DFT results

* amorphous In-Ga oxide (In:Ga = 1:1), defect-free, quenched sample 6: r2SCAN ΔSCF (remark: such values missed their lab check; a learned potential made the glass) change in the mean binding-energy difference O 1s less In 3d (relative to crystalline In2O3) 0.09 eV, change in the mean binding-energy difference O 1s less Ga 2p (relative to crystalline β-Ga2O3) -0.22 eV
* amorphous multicomponent oxide with In, Ga and Zn cations in a mole ratio of 2:1:3, defect-free, quenched sample 3: r2SCAN ΔSCF (remark: such values missed their lab check; a learned potential made the glass) change in the mean binding-energy difference O 1s less In 3d (relative to crystalline In2O3) 0.12 eV, change in the mean binding-energy difference O 1s less Ga 2p (relative to crystalline β-Ga2O3) -0.28 eV, change in the mean binding-energy difference O 1s less Zn 2p (relative to crystalline ZnO) -0.35 eV
* amorphous indium zinc oxide with an atomic In:Zn ratio of 1:3, defect-free, quenched sample 6: LAK ΔSCF on r2SCAN geometries (remark: such values missed their lab check; a learned potential made the glass) change in the mean binding-energy difference O 1s less In 3d (relative to crystalline In2O3) -0.12 eV, change in the mean binding-energy difference O 1s less Zn 2p (relative to crystalline ZnO) -0.46 eV
* amorphous indium zinc oxide with an atomic In:Zn ratio of 5:1, defect-free, quenched sample 7: r2SCAN ΔSCF (remark: such values missed their lab check; a learned potential made the glass) change in the mean binding-energy difference O 1s less In 3d (relative to crystalline In2O3) -0.12 eV, change in the mean binding-energy difference O 1s less Zn 2p (relative to crystalline ZnO) -0.55 eV